DFT results

At the HSE06 ΔSCF on r2SCAN geometries level, the complex formed by Si on the Hf site and C on the O site in baddeleyite-type HfO2 (charge -2, on the O site with 4 Hf at 2.14 to 2.25 Å, atom: Hf with 6 O at 2.05 to 2.27 Å and 1 C at 2.27 Å, 2.3 Å from the defect) (remark: such values missed their lab check, which had only other elements; the frozen core may make Hf's shifts 10 to 20% too large) shows a core-level Hf 4f binding-energy shift (relative to the perfect crystal) of -1.30 eV.
According to PBEsol ΔSCF on HSE06 geometries, a Hf atom (bonded to 8 O at 2.02 to 2.52 Å; 2.3 Å from the defect's centre; 1.1 Å into the monoclinic HfO2 from the interface) at an O vacancy (charge +2; 1.8 Å into the monoclinic HfO2 from the interface) in a stack of monoclinic HfO2(001) on amorphous SiO2 (remark: atoms' shifts narrowly missed their lab check; one small model of the interface; atoms move off their sites; the frozen core made Hf's shifts 21% too large in test molecules) has a core-level Hf 4f binding-energy shift (relative to the same atom without the defect) of 1.20 eV, an initial-state part of the Hf 4f shift (relative to the same atom without the defect) of 1.25 eV and a final-state (screening) part of the Hf 4f shift (relative to the same atom without the defect) of -0.05 eV.